1. polar orthorhombic (Pca21) Hf0.25Zr0.75O2 with Y on 12.5% of the cation sites and compensating vacancies on 3.12% of the O sites, stress-free, one quasi-random Zr21Hf7Y4O62 cell, uniform polarization reversal with the polar and spacer layers swapping roles: r²SCAN+rVV10 (remark: this method missed its lab check; a more distorted form of the stress-free polar phase is lower; real films switch at far lower fields) intrinsic coercive field from max. dE/dP along the path, forward switching 6.9 MV/cm, Ec,int from the path's maximum slope, backward direction 4.0 MV/cm
2. polar orthorhombic (Pca21) Hf0.5Zr0.5O2 with Sr on 3.12% of the cation sites and compensating vacancies on 1.56% of the O sites, (111) film at -2% biaxial strain, one quasi-random Zr16Hf15SrO63 cell, uniform polarization reversal with the polar and spacer layers swapping roles: r²SCAN+rVV10 (remark: this method missed its lab check; real films switch at far lower fields) intrinsic coercive field from max. dE/dP along the path, forward switching 9.3 MV/cm, Ec,int from the path's maximum slope, backward direction 5.4 MV/cm